Calculated properties

crystal & symmetry & system & functional & result \\
\hline
Mg2AgAl & P63/mmc & on the lattice of Mg2CuAl & HSE12 & density of states within about 0.2 eV of the Fermi level 0.190 states/eV per atom \\
brookite TiO2 & No. 61 & +2.25% shear deformation between [001] and [010] & Buckingham (force field) & energy relative to the unstrained cell 2.638 meV/atom; shear stress 3.554 GPa \\